- a-HfO2 (6.7 OH/nm²), reaction O-H* + acetone → O-(acetone·H)*, 1.19 nm² supercell: rev-vdW-DF2//r²SCAN+rVV10 (remark: not checked against measurements; includes a surface proton's move; one patch of a glass that a learned potential made) energy change of reaction from isolated reactants to adsorbed products -0.46 eV